Computed values

crystal & symmetry & system & functional & remark & result \\
\hline
In6Al2N5P3 & Cm & - & DFT-LDA & - & density of states within about 0.4 eV of the Fermi level 0.040 states/eV per atom \\
Mn2GeI6 & P-31m, No. 162 & - & DFT-LDA & not the ground state & largest spin moment on one atom 4.203 μB \\
K2AgCuF6 & I4/mmm, No. 139 & neutral missing fluorine atom, 30-site supercell & HSE06 hybrid DFT & - & density of states within about 0.4 eV of the Fermi level 0.234 states/eV per atom \\
LaMnAl3 & R-3m, No. 166 & substitutional magnesium impurity at the manganese site, 1 out of 7 & PET-OMat-S (machine-learned potential) & - & substitution energy 3.18 eV \\
Ag2GeTe3 & Imm2, No. 44 & - & DFT (PBEsol) & - & lowest optical phonon at the zone centre (negative if imaginary) 25.20 cm⁻¹ \\
KAgCO3 & Pcca & neutral O interstitial, 24-atom cell, from the pure elements & WC & doubtful: it includes the strain energy of another functional's geometry & defect formation energy 1.60 eV \\
Sr2P2O7 & C2/m & (110) surface, 11.4 Å film & HSE06 hybrid DFT & - & theoretical smallest direct gap 5.648 eV \\
Ca4SnGeTe6 & C2/m, No. 12 & - & HSE06 hybrid DFT & - & volume 31.6 Å³/atom \\
Ta5NbRh2 & P-4m2, No. 115 & substitutional tungsten impurity at the niobium site, 1 out of 4 & r2SCAN meta-GGA & - & density of states within about 0.4 eV of the Fermi level 0.671 states/eV per atom \\
body-centered cubic V & - & - & HSE06 hybrid DFT & - & density of states within about 0.4 eV of the Fermi level 1.280 states/eV per atom \\
BaIrRhCu & R3m & - & DFT (PBEsol) & - & energy of formation -0.05 eV/atom \\
NbMo2WIr8Al4 & I4/mmm, No. 139 & - & PET-MAD-S 1.6 (machine-learned potential) & - & bulk modulus 219 GPa \\